We ran HSE06-D3(BJ)//r2SCAN+rVV10 on the reaction H* + H* → H2(g) (recombinative desorption) at the two atoms of one dimer (Si-H and Si-H) on otherwise clean Si(001)-2×1 with one Sb atom occupying the closest equivalent top site that is not bonded to the site (2.36 nm² simulation cell) (remark: not checked against measurements) and found that its energy change of reaction, final state = separated products is 2.10 eV, its reaction energy ΔE before by-product desorption, products adsorbed is 2.02 eV and its desorption energy E_des (gaseous product) is 0.09 eV.
When a vacancy of C next to a vacancy of C in C (Fd-3m) (charge 0, spin 1, about C2 symmetry, nucleus: C with 3 C at 1.49 to 1.51 Å, 2.73 Å from the atom with the most spin, mean of 2 alike) is calculated with HSE06 hybrid DFT (remark: the ground state is unsure; may be spin-contaminated), the A_iso(¹³C) is 102 MHz, the dipolar ¹³C hyperfine coupling constant T (A∥ = a_iso + 2T) is 28.3 MHz, the atomic spin population (Voronoi partitioning) is 0.549 electrons, the l = 0 projected spin population in the atom's PAW sphere is 0.038 electrons and the l = 1 component of the spin population in the atom's PAW sphere is 0.313 electrons.
We ran RPBE on r2SCAN geometries on copper diffusing by the vacancy mechanism in AlNi (Pm3̄m) (substituting for Al, as a complex with a vacant Al site) (remark: the same calculation in r2SCAN missed its lab check) and found that its Q at fixed vacancy concentration is 1.97 eV.
We ran one-shot HSE06 on r2SCAN+rVV10 orbitals and geometries on a free-standing ZrO₂ slab (parent phase: tetragonal P42/nmc, orientation: (101), cation layers: 5) (hkl for a 3.6 × 3.6 × 5.2 Å cell, ε_biax = -3%, bare) (remark: not checked against measurements) and found that its E_surf (mean of both faces, relative to the equally strained crystal) is 1.08 J/m^2, its total energy minus that of the strain-free bulk P21/c structure is 381.8 meV per cation and its relative energy of the identically strained bulk counterpart (unstrained monoclinic P21/c bulk taken as zero) is 94.1 meV per cation.
When the reaction CNH2* → CNH* + H* on Si-terminated MnP-type RhSi(011) (axes b < a < c) is calculated with optB88-vdW//rev-vdW-DF2 (remark: not checked against measurements), the energy of reaction with all species adsorbed separately is -0.11 eV.
We ran harmonic transition-state theory on optB88-vdW//rev-vdW-DF2 on the reaction HCOO* → HCO* + O* on Ru(10-15) (remark: the same calculation in rev-vdW-DF2 missed its lab check on barriers; a much lower path may exist) and found that its log10 of the forward rate constant in s⁻¹ at 200 °C is -0.1, its log10 of the forward rate constant in s⁻¹ at 300 °C is 2.0, its log10 of the forward rate constant in s⁻¹ at 400 °C is 3.6 and its common logarithm of the rate constant of the back reaction in s⁻¹ per site, at 300 °C and unit coverages is 1.3.
We ran r2SCAN meta-GGA on an O atom (neighbours Zn at 2.00 Å (which has 4 O), In at 2.10 Å (6 O), In at 2.22 Å (6 O), In at 2.22 Å (6 O)) in amorphous InGaZnO4 (cooled at 270 K/ps) (defect-free, quenched sample 6) (remark: not checked against measurements; a learned potential made the glass) and found that its O 1s binding energy shift without final-state effects, relative to the O average in the defect-free film is -0.17 eV.
When an In atom (neighbours O at 2.12, 2.18, 2.20, 2.20, 2.21 and 2.30 Å; nearest metal Zn at 3.11 Å; 6.17 Å from the defect) at an O vacancy holding one H (charge 0; as H on metal; the missing O was bonded to 1 In and 2 Ga; nearest metals Ga at 1.9 Å, In at 2.1 Å, Ga at 2.6 Å, Zn at 2.7 Å and In at 3.3 Å) in amorphous In-Ga-Zn oxide (In:Ga:Zn = 1:2:1) is calculated with r2SCAN meta-GGA (remark: a learned potential made the glass; this form is never the stable one in HSE06), the site-projected s spin magnetisation (PAW sphere) is 0.002 electrons, the p contribution to the atom's net spin in its projector augmented-wave (PAW) sphere is 0.001 electrons and the d-orbital spin population in the atom's PAW sphere is 0.001 electrons.
When the gas-phase DEA pathway of Ni(CO)₃(N₂) with Ni(CO)₂(N₂)⁻ as the ionic fragment and CO as the neutral fragment is calculated with B2GP-PLYP-D3(BJ)//ωB97X-D3(BJ) (remark: not checked against measurements; the double hybrid and the other functionals disagree; spin-contaminated), the thermochemical threshold E_th(0 K) is 2.00 eV.
When the exchange reaction MoO₂Cl₂(g) + Al(CH₃)₃(g) → MoO₂(CH₃)Cl(g) + Al(CH₃)₂Cl(g) is calculated with transition-state theory with Eckart tunneling on ωB97M-V//ωB97X-D3(BJ) (remark: not checked against measurements; overstated, as the saddle lies below the reactants), the log10 rate constant (cm3 molecule-1 s-1, 100 °C, high-P limit) is -11.2, the log10 rate constant (cm3 molecule-1 s-1, 200 °C, high-P limit) is -12.0, the log10 rate constant (cm3 molecule-1 s-1, 300 °C, high-P limit) is -12.5 and the log10 rate constant (cm3 molecule-1 s-1, 400 °C, high-P limit) is -12.8.
We ran HSE06 hybrid DFT on the point defect Ti_Sn in rutile SnO₂ (charge-state-specific ground-state geometry) (remark: not checked against measurements) and found that its (+/0) defect level above the top of the valence band is 0.27 eV, its d(E_T − E_V)/dp, +1/0 level is -10 meV/GPa and its pressure dependence of the (+1/0) level depth below E_C, d(E_C − E_T)/dP is 65 meV/GPa.
We ran r2SCAN on r2SCAN+rVV10 geometries on the reaction Si-H + NH3 → Si-NH2 + H2 of one molecule with one Si-H bond in hydrogenated amorphous silicon carbonitride (SiCN:H) with 21% H (modelled as Si46N32C26H28) (at one 1.49 Å bond picked for a low product, with the attacked Si bonded to 1 H, 2 N and 1 C, and the leaving H to 1 Si) (remark: not checked against measurements; the glass is a bond-switching model; this glass's gap and easiest reactions may be those of defects) and found that its energy of the unreacted molecule adjacent to the bond vs. the isolated molecule and guest-free glass is -0.15 eV.
We ran rev-vdW-DF2//r2SCAN+rVV10 on the reaction HfCp(NMe2)3 → C11H22HfN3* + H* (by C-H scission; HfCp(NMe2)3 = (cyclopentadienyl)tris(dimethylamido)hafnium) at a full inhibitor layer of pyrrole (bound by pyrrole → C4H4N* + ½ H2; 4.7 per nm²), less one molecule per cell, on clean W(110) (1.48 nm² periodic slab model) (remark: not checked against measurements) and found that its apparent activation energy relative to the separated reactants is -0.04 eV, its barrier height measured from the adsorbed state is 0.93 eV and its inhibitor-induced shift in transition-state energy (inhibited minus uninhibited surface, each at its best site) is 2.62 eV.
When Mg occupying a Cu site at the coincidence-site-lattice Σ5 (310)[001] symmetric tilt boundary in θ-CuAl₂ (solute replacing Cu at the GB plane, 0.91 nm² of boundary per solute atom) is calculated with r2SCAN meta-GGA (remark: not checked against measurements), the solute binding energy relative to a substitutional site in bulk CuAl₂, negative if bound is -0.26 eV.
We ran DD-RSH-CAM on B on O's site in α-Ga2O3 (R-3c) (remark: an unsure finite-size correction; the host's gap may be too wide) and found that its (5+/3+) defect level above the top of the valence band is 3.10 eV and its (5+/3+) defect level below the bottom of the conduction band is 2.80 eV.
We ran PBE0-D3(BJ)/SMD//B3LYP-D4 on F⁻-mediated hydrolysis of the Si–O linkage in the SiO₂ model compound Si(OH)₂F-OSiH₃ under aqueous conditions (explicit solvation by 3 further H2O, 1 mol dm⁻³ etchant, by an associative mechanism) (remark: this method missed its lab check) and found that its complexation free energy at 25 °C (reactant complex minus separated reactants) is -6.1 kJ mol⁻¹, its Gibbs energy of activation Δ‡G for TS1 measured from the isolated reactants (formation of the Si-O bond, 25 °C) is 33.1 kJ mol⁻¹, its ΔG(INT1, adduct) at 25 °C relative to separated reactants is 30.9 kJ mol⁻¹, its free energy of intermediate 2 (an adduct) with respect to the isolated reactants at 25 °C is 36.1 kJ mol⁻¹, its ΔG‡ for Si-O cleavage with H transfer via TS3 measured from the separated reactants at 25 °C is 42.3 kJ mol⁻¹ and its product-complex free energy at 25 °C, referenced to the free reactants is 7.7 kJ mol⁻¹.
We ran HSE06-D3(BJ)//r2SCAN+rVV10 on the reaction C3H8(g) → CH(CH3)2* + H* (dissociative adsorption) at two neighbouring top atoms (bare Si and bare Si) on 4H-SiC(0001) that is otherwise covered with H (0.98 nm² simulation cell) (remark: r2SCAN+rVV10 missed its lab check on barriers; a higher saddle may lie on the way; a spin crossing wasn't calculated; its electronic state is in doubt) and found that its TS energy vs. separated reactants is 0.41 eV.
We ran rev-vdW-DF2 on pseudomorphic platinum on aluminum (111) (remark: the same calculation in r2SCAN+rVV10 missed its lab check on wetting; the program warned about an electronic state) and found that its E_b(1 ML) = (E_slab + N E_atom − E_ML/slab)/N is 6.70 eV.
We ran RPBE//r2SCAN+rVV10 on the reaction H* + H* → H2(g) (recombinative desorption) at the two atoms of one dimer (Si-H and Si-H) on strained Si(001)-2x1:H (+1.5% in-plane, negative for compression) (2.44 nm² simulation cell) (remark: not checked against measurements) and found that its energy change of reaction, final state = separated products is 1.86 eV, its reaction energy ΔE before by-product desorption, products adsorbed is 1.87 eV and its desorption energy E_des (gaseous product) is -0.01 eV.
When SiO₂ (P3₁21) (α-quartz phase, tensile loading in the [21̄1̄0] direction, remaining stresses relaxed to zero) is calculated with r2SCAN meta-GGA, the volume strain ε_V in tension at ε = 1% is 0.7 %, the volume strain ε_V in tension at ε = 2.5% is 1.8 %, the volume strain ε_V in tension at ε = 5% is 3.6 %, the volume strain ε_V in tension at ε = 7.5% is 5.2 %, the volume strain ε_V in tension at ε = 10% is 6.4 % and the volume strain ε_V in tension at ε = 12.5% is 7.5 %.
We ran DD-r2SCAN on the point defect Tiᵢ in β-Si₃N₄ (P6₃/m) (charge-state-specific ground-state geometry) (remark: the supercell may bias an open shell's anisotropy; not checked against measurements) and found that its strain derivative of the defect formation energy, dE_f/dε, for biaxial tension in the (001) plane, q = +1, E_F at the VBM is -94 meV/% and its linear coefficient of E_f(ε) for uniaxial stress in the [100] direction, ε > 0 in tension, charge state +1, ε_F at the VBM is -27 meV/%.
When an In atom (neighbours O at 2.09, 2.18, 2.22, 2.22, 2.22 and 2.41 Å; nearest metal Ga at 3.26 Å; 6.27 Å from the defect) at an O vacancy holding one H (charge 0; as H on metal; the missing O was bonded to 1 In, 1 Ga and 1 Zn; nearest metals Zn at 1.9 Å, Ga at 1.9 Å, In at 2.2 Å, Ga at 3.3 Å and Ga at 3.8 Å) in amorphous mixed oxide of indium, gallium and zinc in the atomic proportions 3:2:1 is calculated with r2SCAN meta-GGA (remark: a learned potential made the glass; this form is never the stable one in HSE06), the site-projected s spin magnetisation (PAW sphere) is 0.004 electrons, the p contribution to the atom's net spin in its projector augmented-wave (PAW) sphere is 0.002 electrons and the d-orbital spin population in the atom's PAW sphere is 0.001 electrons.
When a pair of neutral He and Ne atoms in vacuum (lowest electronic state found, head-on collision, vs. center-of-mass energy) is calculated with scalar-relativistic LDA (remark: the same calculation in r2SCAN missed its lab check on noble gases' repulsion below 80 eV), the internuclear separation at closest approach for E = 1 eV is 1.502 Å, the internuclear separation at closest approach for E = 3 eV is 1.268 Å, the internuclear separation at closest approach for E = 10 eV is 0.991 Å, the internuclear separation at closest approach for E = 30 eV is 0.701 Å, the internuclear separation at closest approach for E = 100 eV is 0.4126 Å and the internuclear separation at closest approach for E = 300 eV is 0.2605 Å.
When N_O in amorphous In-Ga-Zn-O (In:Ga:Zn = 1:1:4) is calculated with DD-PBE0 (remark: a learned potential made the glass; not checked against measurements, and a related check on crystals missed), the std. dev. of the charge-state transition level ε(+1/-1) over sites is 0.18 eV and the width (standard deviation) of the distribution over sites of VBM-referenced (+1/-1) transition levels is 0.17 eV.
When the reaction in which H₂O₂ in water oxidizes the silicon–germanium bond of the SiGe model cluster SiH₂(GeH₃)-GeH₃ (stepwise oxidative pathway, 1 M etchant, 3 added explicit waters) is calculated with r2SCAN-D4/SMD//B3LYP-D4 (remark: this method missed its lab check), the complexation free energy at 25 °C (reactant complex minus separated reactants) is 30.8 kJ mol⁻¹, the ΔG_IM relative to the sum of the isolated reactants (adduct intermediate, T = 25 °C) is 87.6 kJ mol⁻¹, the ΔG(TS2) vs. separated reactants (Ge–O forming, Si–Ge and O–O breaking, H transfer, 25 °C) is 90.6 kJ mol⁻¹ and the product-complex free energy at 25 °C, referenced to the free reactants is -384.3 kJ mol⁻¹.
We ran scalar-relativistic r2SCAN on an isolated pair of neutral Te and Ir atoms (lowest electronic state found, classical scattering by the repulsive part of the potential, Te striking Ir at rest, by laboratory energy) (remark: not checked against measurements) and found that its nuclear stopping cross-section ε_n at an incident energy of 166 eV is 453 eV Å², its nuclear stopping cross-section ε_n at an incident energy of 499 eV is 905 eV Å², its nuclear stopping cross-section ε_n at an incident energy of 1664 eV is 1750 eV Å² and its nuclear stopping cross-section ε_n at an incident energy of 4991 eV is 2950 eV Å².
We ran DD-RSH-CAM on the point defect P_O in Dy₂O₃ (Ia3̄) (remark: an unsure finite-size correction; the host's gap may be too wide; this method missed its lab check; 4f levels left out) and found that its (5+/+) defect level above the top of the valence band is 3.43 eV and its (5+/+) defect level below the bottom of the conduction band is 3.31 eV.
When the gas-phase dissociative electron attachment e⁻ + MoCl4(OH) → MoCl4⁻ + OH is calculated with PBE0-D3(BJ)//ωB97X-D3(BJ) (remark: not checked against measurements), the thermochemical threshold E_th(0 K) is -0.26 eV.
When the CH₃N(CH)CH₂ + O → CH₃N(C)CH₂ + OH reaction with all species adsorbed on Mo(110) is calculated with rev-vdW-DF2, the TS C···H distance (bond cleavage) is 1.53 Å, the r(H···O) of the newly forming bond in the transition structure is 1.21 Å, the imaginary frequency of the transition state (magnitude, rigid slab) is 1395 cm^-1, the net Bader charge on the adsorbate in the activated complex is -1.86 e and the zero-point energy correction to the forward activation energy is -0.11 eV.
When an O atom (neighbours Zn at 1.96 Å (which has 4 O), Zn at 2.04 Å (5 O), Zn at 2.06 Å (4 O), Zn at 2.09 Å (4 O), In at 2.63 Å (5 O); 3.93 Å from the defect) at an O vacancy holding one H (charge -1; as H on metal; the missing O was bonded to 4 In; nearest metals In at 1.9 Å, In at 2.2 Å, In at 2.3 Å, In at 2.7 Å and Zn at 2.9 Å) in amorphous indium-zinc oxide (1:2 In:Zn) is calculated with LAK ΔSCF on r2SCAN geometries (remark: not checked against measurements; a learned potential made the glass; it may ionize in a larger cell; metals trap two of the electrons, and in HSE06 such forms are almost never as stable as charge +1; without the cell's charged background, about 0.2 eV higher per unit of positive charge), the O 1s core-level binding energy shift relative to the O average in the defect-free film is 0.01 eV.
We ran HSE06+rVV10 on r2SCAN+rVV10 geometries on Ta single atom on defective free-standing 1H-WSe₂ monolayer with one missing W atom (remark: the same calculation in r2SCAN+rVV10 missed its lab check) and found that its depth of the deepest binding site below the free-atom energy (positive if bound) is 15.20 eV and its energy at the global minimum site vs. adatom on the pristine sheet is -13.35 eV.
We ran optB88-vdW//rev-vdW-DF2 on Hf(HI)(NH)I2 adsorbed on Hf/N-terminated HfN(100) (remark: the same calculation in rev-vdW-DF2 missed its lab check; the program warned about an electronic state) and found that its formation energy taking Hf(s), HI(g), NH₃(g) and H₂(g) as the reference states is -7.21 eV.